r²SCAN+rVV10//rev-vdW-DF2 run on surface reaction CH₂CHCH₂O* + O* ⟶ CH₂CHCHO* + OH* on the Ru(0001) slab (remark: the same calculation in rev-vdW-DF2 missed its lab check) finished: activation energy relative to the separately adsorbed reactants = 1.73 eV